We ran LAK on r2SCAN geometries on a Zn atom (bonded to 4 O at 1.87 to 2.06 Å) in amorphous In-Ga-Zn oxide (In:Ga:Zn = 1:3:6) (defect-free, quenched sample 7) (remark: such values missed their lab check; a learned potential made the glass) and found that its ⁶⁷Zn NMR quadrupolar coupling parameter C_Q is 28.3 MHz. We ran rev-vdW-DF2 on r2SCAN+rVV10 geometries on the reaction Ge-S + NH3 → Ge-NH2 + H-S of one molecule with one Ge-S bond in GeS$_{2}$ (amorphous) (min. found across such bonds) (remark: barely checked against measurements; a learned potential made the glass; probably about 0.2 eV too low, to judge by coupled cluster on molecules; the attacked bond doesn't fully break) and found that its transition state energy E$_{TS}$ (referenced to the free gas and pristine glass) is -0.17 eV. When a vertically stacked bilayer of ZrSSe over GaSe (ZrSSe ordered S-Zr-Se from below) in AbbA CaB stacking (stacking notation starts at the bottom, capitals mark anions, common in-plane lattice imposed on the layers) is calculated with LDA (remark: not checked against measurements), the ΔE relative to the AbbA BcA configuration is 23.23 meV per unit cell, the van der Waals gap (distance between facing atomic planes) is 3.036 Å, the Δφ (electrostatic potential in vacuum, above minus below) is -67.5 mV, the frequency of the shearing vibration between rigid layers is 10.1 cm⁻¹ and the rigid-layer compressional mode frequency is 28.5 cm⁻¹. We ran harmonic transition-state theory on RPBE//rev-vdW-DF2 on the reaction RuH2(PF3)2* → RuH(PF3)2* + H* on Al/Ru-terminated RuAl(110) (remark: a bond is so stretched that an adsorbate may be little more than its pieces; a ligand is bound by another atom than usual) and found that its log₁₀ of the forward rate constant k$_{f}$ (s⁻¹) at 200 °C is 10.9, its log₁₀ of the forward rate constant k$_{f}$ (s⁻¹) at 300 °C is 11.2 and its log₁₀ of the forward rate constant k$_{f}$ (s⁻¹) at 400 °C is 11.5. We ran HSE on Y on Al's site next to a vacancy of Al in wurtzite AlN in P63mc (charge -1, spin 1, about Cs symmetry, nucleus: Al with 4 N at 1.87 to 1.89 Å, 1.88 Å from the atom with the most spin, mean of 2 alike) (remark: the isotropic part lacks core polarization) and found that its ²⁷Al Fermi contact coupling A$_{iso}$ is -11.6 MHz and its ²⁷Al anisotropic hyperfine constant b (A∥ = a + 2b) is 0.80 MHz. We ran DD-PBE0 on HSE06 geometries on the H-C pair (H$_{\mathrm{i}}$–C$_{\mathrm{N}}$) in hexagonal boron nitride (at the measured lattice, charge -1, spin 1/2, about C3v symmetry, nucleus: N with 3 B at 1.44 to 1.45 Å, 5.16 Å from the atom with the most spin, mean of 3 alike) (remark: this charge is never the stable one) and found that its isotropic part of the nitrogen-14 hyperfine tensor is 1.08 MHz, its ¹⁴N dipolar HFCC A$_{dip}$ (A∥ = A$_{iso}$ + 2A_dip) is 0.13 MHz, its C$_{Q}$(¹⁴N) is -0.13 MHz and its integrated spin magnetization in the atom's Voronoi volume is 0.004 electrons. When an O atom (bonded to N of the surface) of reacted O3 (split into H2NO (with NH2 from the slab, with no bond to the surface) and O2 (on Si)) on (101) surface of α-cristobalite SiO$_{2}$ with NH$_{2}$ at a coverage of 4.9 nm⁻² (adsorbate coverage of 0.61 per nm²) is calculated with PBEsol ΔSCF on r2SCAN+rVV10 geometries (remark: its lab check passed, but had no case like this; one of several forms of this termination; the surface is metastable, as it has a lower form; other products may be lower; less sure, as electrons probably drifted into a level that the hole pulls down), the binding energy E$_{b}$ of the oxygen 1s level with respect to the vacuum level of the surface without adsorbates (calibrated to one measured line) is 537.71 eV and the E$_{B}$(O 1s) − E$_{B}$(substrate O 1s) is 1.36 eV. When MoH2Cp2 adsorbed on Mo(110) is calculated with detailed balance with unit sticking on optB88-vdW//rev-vdW-DF2 (remark: the same calculation in rev-vdW-DF2 missed its lab check on binding energies; an adsorbate's ring lies on the surface, and has nearly left its metal; some starts fell apart, so it may be short-lived), the base-10 logarithm of the desorption rate constant in s⁻¹ at 200 °C is -30.4, the base-10 logarithm of the desorption rate constant in s⁻¹ at 300 °C is -22.0 and the base-10 logarithm of the desorption rate constant in s⁻¹ at 400 °C is -16.2. We ran r2SCAN+rVV10 on a neutral Sn atom on Al's site in AlN(11$\bar{2}$0) (clean surface) (cell area 1.07 nm²) (remark: its k-points omit Γ, so the gap may be too wide; the reference has a trapped carrier, so it depends on that one's depth) and found that its calculated gap of the thin slab including surface states, with Sn in the top atomic layer is 1.26 eV and its calculated HOMO–LUMO gap of the slab, surface states included, Sn in the second layer is 0.80 eV. When Se-site-doped 2H-WSe$_{2}$ (P63/mmc) with an atomic ratio Br/(Se + Br) of 1.56% (5.0×10²⁰ cm⁻³) (layered bulk crystal, periodically repeated neutral dopants, lattice parameters fixed at the undoped r2SCAN+rVV10 values) is calculated with r2SCAN on r2SCAN+rVV10 geometries (remark: the same calculation in HSE06 missed its lab check), the spin-orbit correction to the optical effective mass m*$_{opt}$ in a rigid-band model of the pristine host at equal electron density is 2 %. When the vacancy-Al pair (v$_{\mathrm{O}}$–Al$_{\mathrm{Y}}$) in cubic yttrium(III) oxide in Ia$\bar{3}$ (most favourable atomic arrangement for each defect charge) is calculated with HSE (remark: the supercell may bias an open shell's anisotropy; its two charges lie on unlike sites or axes; not checked against measurements), the CTL (+2/+1) referenced to the valence band edge, cell volume changed hydrostatically by -1.5% is 3.500 eV, the CTL (+2/+1) referenced to the valence band edge, cell volume changed hydrostatically by +1.5% is 3.559 eV, the E$_{v}$-referenced +2/+1 charge-state transition energy at -2% biaxial strain in the (001) plane, most favourable orientation is 3.451 eV, the E$_{v}$-referenced +2/+1 charge-state transition energy at +2% biaxial strain in the (001) plane, most favourable orientation is 3.502 eV, the (+2/+1) charge transition level above the VBM at -1% strain under uniaxial stress along [110], most favorable defect orientation is 3.547 eV and the (+2/+1) charge transition level above the VBM at +1% strain under uniaxial stress along [110], most favorable defect orientation is 3.549 eV. When gaseous Cr(NH2O)(OH)Cl2 is calculated with ωB97M-V//ωB97X-D3(BJ), the ground-state spin degeneracy 2S+1 is 3.